## Pb2SiO4 (#139)
vdW-DF3-opt2 results
lowest optical phonon at the zone centre (negative if imaginary): -25.06 cm⁻¹

## AlMnAgTe3 (#8)
PET-OMat-S+D3(BJ) (machine-learned potential) results
remark: not the ground state
lowest optical phonon at the zone centre (negative if imaginary): 29.12 cm⁻¹

## Tl2Al2SSe3 (#156)
HSE06 hybrid DFT results
lowest optical phonon at the zone centre (negative if imaginary): 30.02 cm⁻¹

## AlHfC2 (#123), ε_[001] = +1.2%, uniaxial
HISS results
lowest optical phonon at the zone centre (negative if imaginary): 190.8 cm⁻¹

## Ti4ZnInO2 (P-6m2), +1.2% biaxial strain in the (10-10) plane
PET-OMAD-S (machine-learned potential) results
lowest optical phonon at the zone centre (negative if imaginary): 71.71 cm⁻¹

## ZnSc3N (#176)
MACE-MPA-0 (machine-learned potential) results
lowest optical phonon at the zone centre (negative if imaginary): 53.83 cm⁻¹

## NiAlGe (F-43m), +2.4% uniaxial strain along [110]
DFT (PBEsol) results
lowest optical phonon at the zone centre (negative if imaginary): 199.9 cm⁻¹

## V2NiSi2 (Immm), on the lattice of Nb2NiSi2
r2SCAN meta-GGA results
lowest optical phonon at the zone centre (negative if imaginary): 66.88 cm⁻¹

## Ni2CoFe (#123), (001) in-plane biaxial strain of +2%
MACE-MPA-0 (machine-learned potential) results
lowest optical phonon at the zone centre (negative if imaginary): 173.2 cm⁻¹

## AlAg5 (#123), under 6 GPa pressure
r2SCAN meta-GGA results
lowest optical phonon at the zone centre (negative if imaginary): 62.57 cm⁻¹

## CoAuTa (#194)
optB88-vdW results
lowest optical phonon at the zone centre (negative if imaginary): -60.29 cm⁻¹

## Ni3ZrSi2 (#191)
HSE06 hybrid DFT results
remark: doubtful
lowest optical phonon at the zone centre (negative if imaginary): 111.7 cm⁻¹

## tetrataenite (FeNi), (110) in-plane biaxial strain of +1.5%
vdW-DF2 results
lowest optical phonon at the zone centre (negative if imaginary): 160.3 cm⁻¹

## VZr2Si2Ge (#65)
r2SCAN meta-GGA results
lowest optical phonon at the zone centre (negative if imaginary): -54.86 cm⁻¹

## Al3BN3P (#156), fixed Ga3BN3P cell
DFT (PBEsol) results
lowest optical phonon at the zone centre (negative if imaginary): 137.4 cm⁻¹

## BiLi4RbCsSb (#25), under 8 GPa pressure
vdW-DF2 results
lowest optical phonon at the zone centre (negative if imaginary): 52.30 cm⁻¹

## TiVGe (Ima2)
DFT (PBEsol) results
lowest optical phonon at the zone centre (negative if imaginary): 126.6 cm⁻¹
electron-phonon coupling constant λ: 0.340
electrons' mean free path at 300 K: 3.537 nm

## Lu2Ac2Te5S (#8), ε_biax = -2.4% in the (010) plane, all other strains zero
DFT (PBEsol) results
lowest optical phonon at the zone centre (negative if imaginary): 38.83 cm⁻¹

## Al2Y (#191), (0001) in-plane biaxial strain of +2%
MACE-MPA-0 (machine-learned potential) results
lowest optical phonon at the zone centre (negative if imaginary): 148.0 cm⁻¹

## AgCuAl2Se4 (I-4)
r2SCAN meta-GGA results
lowest optical phonon at the zone centre (negative if imaginary): 43.34 cm⁻¹

## CsF2 (#139), +5.4% [110]/[001] shear strain
r2SCAN meta-GGA results
lowest optical phonon at the zone centre (negative if imaginary): 118.6 cm⁻¹

## MgRh5 (R32), at 3 GPa
PET-OMAD-S (machine-learned potential) results
lowest optical phonon at the zone centre (negative if imaginary): 121.7 cm⁻¹

## GaCu2BaGe (#119)
DFT (PBEsol) results
lowest optical phonon at the zone centre (negative if imaginary): 83.84 cm⁻¹

## PdSrO3 (#186)
DFT (PBEsol) results
lowest optical phonon at the zone centre (negative if imaginary): -119.5 cm⁻¹
mean electronic relative permittivity: 5.673
long-wavelength refractive index (mean over directions): 2.382

## Co3Ni2Rh (#123)
DFT (PBEsol) results
lowest optical phonon at the zone centre (negative if imaginary): 107.5 cm⁻¹

## WPtCu (P4/nmm)
WC results
lowest optical phonon at the zone centre (negative if imaginary): 58.32 cm⁻¹

## AsS2 (#5)
rVV10 results
lowest optical phonon at the zone centre (negative if imaginary): 32.10 cm⁻¹

## Au4Sr4As3P (#44), (001) in-plane biaxial strain of -1.5%
DFT (PBEsol) results
lowest optical phonon at the zone centre (negative if imaginary): 20.80 cm⁻¹

## NbTa2C2Si (#107)
DFT (PBEsol) results
lowest optical phonon at the zone centre (negative if imaginary): 90.51 cm⁻¹

## SnNiAuIn (#156)
MACE-MPA-0 (machine-learned potential) results
lowest optical phonon at the zone centre (negative if imaginary): 82.58 cm⁻¹

## Al3AsSb2 (#156), (0001) in-plane biaxial strain of -1.6%
r2SCAN meta-GGA results
lowest optical phonon at the zone centre (negative if imaginary): 49.73 cm⁻¹
mean lattice thermal conductivity at 300 K: 40.36 W/(m K)
lattice thermal conductivity across the c axis at 300 K: 42.61 W/(m K)
lattice thermal conductivity along the c axis at 300 K: 35.87 W/(m K)
mean lattice thermal conductivity at 300 K with a single isotope of each element: 41.28 W/(m K)

## Cs2Sr2PBi (#99), ε_biax = +3% in the (100) plane, all other strains zero
r2SCAN meta-GGA results
lowest optical phonon at the zone centre (negative if imaginary): 18.57 cm⁻¹